Computed values

InP [F4̄3m, No. 216], ordered alloy with Ga on 1 of 8 In sites, electrically neutral F4̄3m cell of In₇GaP₈, shear loading along [112̄] on (111), fully relaxed apart from the imposed shear
functional: r2SCAN
true shear stress τ at γ = 1.4%: 0.39 GPa
true shear stress τ at γ = 3.5%: 0.95 GPa
true shear stress τ at γ = 7%: 1.77 GPa
true shear stress τ at γ = 10.5%: 2.48 GPa
true shear stress τ at γ = 14%: 3.08 GPa
true shear stress τ at γ = 17.5%: 3.58 GPa

AlN [P6₃mc, No. 186], ordered alloy with Mg on 1 of 8 Al sites, wurtzite phase, neutral Al₇MgN₈ cell with P3m1 symmetry, sheared on the (101̄0) plane in the [1̄21̄0] direction, all other stresses relaxed to zero
functional: r2SCAN
true shear stress τ at γ = 21%: 14.9 GPa
true shear stress τ at γ = 22.8%: 14.8 GPa
true shear stress τ at γ = 24.5%: 14.1 GPa

B₂Zr [P6/mmm, No. 191], AlB₂-type crystal, [0001] shear loading on (112̄0), cell otherwise free to relax
functional: RPBE
true shear stress τ at γ = 1.4%: 3.38 GPa
true shear stress τ at γ = 3.5%: 8.41 GPa
true shear stress τ at γ = 7%: 16.5 GPa
true shear stress τ at γ = 10.5%: 24.1 GPa
true shear stress τ at γ = 14%: 30.9 GPa
true shear stress τ at γ = 17.5%: 36.8 GPa

Si [Fd3̄m, No. 227], ordered alloy with C on 1 of 16 Si sites, electrically neutral F4̄3m cell of Si₁₅C, shear loading along [112̄] on (111), fully relaxed apart from the imposed shear
functional: PBEsol
true shear stress τ at γ = 21%: 5.89 GPa
true shear stress τ at γ = 24.5%: 5.99 GPa
true shear stress τ at γ = 28%: 5.84 GPa

CaF₂ [Fm3̄m, No. 225], fluorite structure, (001)[100] shear, other stress components relaxed
functional: PBEsol
true shear stress τ at γ = 21%: 6.75 GPa

Ge [Fd3̄m, No. 227], pure shear stress on the (001) plane in the [100] direction
functional: RPBE
true shear stress τ at γ = 21%: 8.32 GPa
true shear stress τ at γ = 22.2%: 8.33 GPa
true shear stress τ at γ = 24.5%: 8.21 GPa
true shear stress τ at γ = 28%: 7.26 GPa

C [Fd3̄m, No. 227], pure shear stress on the (110) plane in the [11̄0] direction
functional: RPBE
true shear stress τ at γ = 42%: 126.7 GPa
true shear stress τ at γ = 45.5%: 122.7 GPa

AlRu [Pm3̄m, No. 221], pure shear stress on the (001) plane in the [100] direction
functional: r2SCAN
true shear stress τ at γ = 1.4%: 1.87 GPa
true shear stress τ at γ = 3.5%: 4.68 GPa
true shear stress τ at γ = 7%: 9.23 GPa
true shear stress τ at γ = 10.5%: 13.4 GPa
true shear stress τ at γ = 14%: 17.0 GPa

La₂O₃ [P3̄m1, No. 164], A-type structure, in shear on (10-11) along [-12-10], other stresses relaxed
functional: r2SCAN
remark: the indices depend on the axes' setting, which may be turned 180° about c from the usual one
true shear stress τ at γ = 1.4%: 0.28 GPa
true shear stress τ at γ = 3.5%: 0.71 GPa
true shear stress τ at γ = 7%: 1.44 GPa
true shear stress τ at γ = 10.5%: 2.20 GPa
true shear stress τ at γ = 14%: 2.95 GPa
true shear stress τ at γ = 17.5%: 3.60 GPa

NNb [Fm3̄m, No. 225], pure shear stress on the (001) plane in the [110] direction
functional: RPBE
remark: in r2SCAN the structure is unstable, or nearly so, even before it's strained
true shear stress τ at γ = 38.5%: 25.5 GPa
true shear stress τ at γ = 42%: 26.6 GPa
true shear stress τ at γ = 43.8%: 26.6 GPa
true shear stress τ at γ = 44.6%: 26.3 GPa
true shear stress τ at γ = 45.5%: 25.3 GPa

NTi [Fm3̄m, No. 225], pure shear stress on the (001) plane in the [100] direction
functional: r2SCAN
true shear stress τ at γ = 1.4%: 2.58 GPa
true shear stress τ at γ = 3.5%: 6.37 GPa
true shear stress τ at γ = 7%: 12.5 GPa
true shear stress τ at γ = 10.5%: 18.5 GPa
true shear stress τ at γ = 14%: 24.3 GPa
true shear stress τ at γ = 17.5%: 29.8 GPa

Ta [Im3̄m, No. 229], (112)[1̄1̄1] shear at a constant hydrostatic pressure of 8 GPa, other stress components relaxed, stress and strain relative to the hydrostatic state
functional: r2SCAN
true shear stress τ at γ = 1.4%: 0.90 GPa
true shear stress τ at γ = 3.5%: 2.26 GPa
true shear stress τ at γ = 7%: 4.33 GPa
true shear stress τ at γ = 10.5%: 5.90 GPa
true shear stress τ at γ = 14%: 6.53 GPa

CSi [F4̄3m, No. 216], pure shear stress on the (111) plane in the [112̄] direction
functional: r2SCAN
true shear stress τ at γ = 1.4%: 2.27 GPa
true shear stress τ at γ = 3.5%: 5.49 GPa
true shear stress τ at γ = 7%: 10.3 GPa
true shear stress τ at γ = 10.5%: 14.5 GPa
true shear stress τ at γ = 14%: 18.1 GPa
true shear stress τ at γ = 17.5%: 21.1 GPa

Nb [Im3̄m, No. 229], pure shear stress on the (123) plane in the [1̄1̄1] direction
functional: r2SCAN
true shear stress τ at γ = 1.4%: 0.24 GPa

NTa [P6̄m2, No. 187], WC-type crystal, [0001] shear loading on (101̄0), cell otherwise free to relax
functional: PBEsol
true shear stress τ at γ = 1.4%: 3.56 GPa
true shear stress τ at γ = 3.5%: 8.82 GPa
true shear stress τ at γ = 7%: 17.0 GPa
true shear stress τ at γ = 10.5%: 23.6 GPa
true shear stress τ at γ = 12.2%: 25.8 GPa
true shear stress τ at γ = 14%: 26.9 GPa

W [Im3̄m, No. 229], pure shear stress on the (110) plane in the [001] direction
functional: PBEsol
true shear stress τ at γ = 1.4%: 2.06 GPa
true shear stress τ at γ = 3.5%: 5.15 GPa
true shear stress τ at γ = 7%: 10.2 GPa
true shear stress τ at γ = 10.5%: 14.9 GPa
true shear stress τ at γ = 14%: 18.9 GPa
true shear stress τ at γ = 17.5%: 22.1 GPa

AsGa [F4̄3m, No. 216], ordered alloy with P on 1 of 4 As sites, electrically neutral P4̄3m cell of Ga₄As₃P, shear loading along [112̄] on (111), fully relaxed apart from the imposed shear
functional: r2SCAN
true shear stress τ at γ = 1.4%: 0.58 GPa
true shear stress τ at γ = 3.5%: 1.38 GPa
true shear stress τ at γ = 7%: 2.61 GPa
true shear stress τ at γ = 10.5%: 3.63 GPa
true shear stress τ at γ = 14%: 4.51 GPa
true shear stress τ at γ = 17.5%: 5.21 GPa

Ti [P6₃/mmc, No. 194], pure shear stress on the (0001) plane in the [11̄00] direction
functional: r2SCAN
remark: in r2SCAN the structure is unstable, or nearly so, even before it's strained; sensitive to the electronic smearing
true shear stress τ at γ = 19.2%: 6.43 GPa
true shear stress τ at γ = 20.1%: 6.34 GPa
true shear stress τ at γ = 21%: -0.60 GPa

N₄Si₃ [P6₃/m, No. 176], β-Si₃N₄ prototype, sheared along [1̄21̄0] on (101̄0), all other stresses zero
functional: RPBE
true shear stress τ at γ = 1.4%: 1.54 GPa
true shear stress τ at γ = 3.5%: 3.83 GPa
true shear stress τ at γ = 7%: 7.55 GPa
true shear stress τ at γ = 10.5%: 11.2 GPa
true shear stress τ at γ = 14%: 14.7 GPa
true shear stress τ at γ = 17.5%: 18.1 GPa

ZnO [P63mc], wurtzite structure, in shear on (10-10) along [-12-10], other stresses relaxed
functional: r2SCAN
true shear stress τ at γ = 1.4%: 0.58 GPa
true shear stress τ at γ = 3.5%: 1.40 GPa
true shear stress τ at γ = 7%: 2.77 GPa
true shear stress τ at γ = 10.5%: 4.03 GPa
true shear stress τ at γ = 14%: 5.15 GPa
true shear stress τ at γ = 17.5%: 6.07 GPa

Al [Fm3̄m, No. 225], pure shear stress on the (110) plane in the [001] direction
functional: RPBE
remark: past the first instability in r2SCAN
true shear stress τ at γ = 21%: 6.32 GPa
true shear stress τ at γ = 24.5%: 6.96 GPa
true shear stress τ at γ = 28%: 7.38 GPa
true shear stress τ at γ = 29.6%: 7.43 GPa
true shear stress τ at γ = 31.5%: 7.36 GPa
true shear stress τ at γ = 35%: 6.91 GPa

CoSi₂ [Fm3̄m, No. 225], fluorite structure, (001)[110] shear, other stress components relaxed
functional: r2SCAN
remark: the structure may change to another form before the highest stress; past the first instability in r2SCAN
true shear stress τ at γ = 31.5%: 26.7 GPa
true shear stress τ at γ = 35%: 28.7 GPa
true shear stress τ at γ = 38.5%: 29.3 GPa
true shear stress τ at γ = 40.2%: 29.1 GPa
true shear stress τ at γ = 42%: 18.8 GPa

MoSi₂ [I4/mmm, No. 139], C11b, [100](001) shear, all other σ_ij = 0
functional: r2SCAN
true shear stress τ at γ = 1.4%: 2.98 GPa
true shear stress τ at γ = 3.5%: 7.44 GPa
true shear stress τ at γ = 7%: 14.7 GPa
true shear stress τ at γ = 10.5%: 21.3 GPa
true shear stress τ at γ = 14%: 27.2 GPa
true shear stress τ at γ = 17.5%: 32.3 GPa

GaN [P6₃mc, No. 186], ordered alloy with In on 1 of 2 Ga sites, B4 (wurtzite) lattice, electrically neutral P3m1 cell of GaInN₂, layered ordering with all-In (0001) planes, [1̄21̄0] shear deformation on (101̄0), all other stresses held at zero
functional: r2SCAN
true shear stress τ at γ = 1.4%: 1.04 GPa
true shear stress τ at γ = 3.5%: 2.60 GPa
true shear stress τ at γ = 7%: 5.08 GPa
true shear stress τ at γ = 10.5%: 7.31 GPa
true shear stress τ at γ = 14%: 9.21 GPa
true shear stress τ at γ = 17.5%: 10.8 GPa